Crystal & Symmetry & System & Method & Remark & Result \\
\hline
rhombohedral CdGa$_4$P$_4$S & R3m & (10-10) plane strained biaxially by +1.5% & HSE06 & - & volume 22 Å³/atom \\
triclinic CuS$_2$O$_7$ & P-1 & at the lattice parameters of CdS$_2$O$_7$ & PBEsol & doubtful: the gap is so narrow that the bands may be inverted & mean electron effective mass 3.57 m_e \\
AgGa3AsPSe2 & P2 & P2 order & HSE06 & - & energy relative to the Pmm2 order -1.626 meV/atom \\
3R-Lu$_2$CCl$_2$ & - & at p = 2 GPa & rev-vdW-DF2 & doubtful & mean electron effective mass 0.44 m_e \\
RbK4CuAs2 & R-3m & on the lattice of RbK4CuSb2 & PET-MAD-S 1.6 (machine-learned potential) & - & shear modulus (Hill average) 5.97 GPa; Young's modulus (Hill average) 15.04 GPa; elastic constant C11 23.06 GPa; elastic constant C12 9.56 GPa; elastic constant C13 4.41 GPa; elastic constant C33 14.73 GPa \\
monoclinic LaAuO$_2$ & P2/c & - & optPBE-vdW & - & hole mass (harmonic mean over directions) 0.533 m_e \\
rhombohedral Pb$_2$Hg$_2$S$_3$Te & R3m & - & PBEsol & - & volume 31 Å³/atom \\
monoclinic MnFe$_8$Pt$_3$ & P2/m & - & OFR2 & not the ground state & net magnetic moment 2.2 μB/atom \\
tetragonal ordered Sr$_{0.8}$Ca$_{0.2}$S & I4/mmm & - & r²SCAN & - & elastic constant C13 19.61 GPa; elastic constant C33 122.3 GPa; elastic constant C44 28.71 GPa; Poisson's ratio (Hill average) 0.225; longitudinal speed of sound in a polycrystal 5.470 km/s; transverse speed of sound in a polycrystal 3.259 km/s \\
cubic HfVF$_6$ & Fm-3m & - & PET-OMat-S (machine-learned potential) & - & shear modulus (Hill average) 33.11 GPa; Young's modulus (Hill average) 86.46 GPa; elastic constant C11 202.9 GPa; elastic constant C12 9.84 GPa; elastic constant C44 12.96 GPa; Poisson's ratio (Hill average) 0.306 \\
rhombohedral As4 Hg1 Sc4 Se1 & R3m & - & PBEsol & doubtful & hole mass (harmonic mean over directions) 2.228 m_e \\
orthorhombic Ga$_2$PN & Amm2 & - & HSE06 & - & computed band gap 0.8 eV \\